First-principles data

At the r2SCAN ΔSCF on r2SCAN+rVV10 geometries level, a C atom (in C2H6N; bonded to 3 H and N; one of 2 alike) of reacted Sn(NMe2)4 (split into C6H18N3Sn (on Ru) and C2H6N (on Ru)) on Ru(0001) with one hcp-bound O atom per four top-layer Ru atoms (2×2 periodicity) (surface concentration Γ = 0.99 nm⁻²) (remark: its lab check passed, but had no case like this; other products may be lower) shows an E_B(C 1s) (E_F = 0, calibrated to one experimental line) of 284.73 eV.